Calculated properties

r2SCAN+rVV10//rev-vdW-DF2 run on CH3CH(CH3)OH* → CH3C(CH3)OH* + H* on acac-precovered Ru(0001) (2.5 acac/nm²), 1.59 nm² cell, acac: acetylacetonate (remark: the same calculation in rev-vdW-DF2 missed its lab check on clean surfaces' barriers; the barrier may be too high, as the path starts above the reactants' lowest state; the clean surface's cell may differ in width) finished: change in transition-state energy from the clean surface, with both energies relative to the gas = 0.82 eV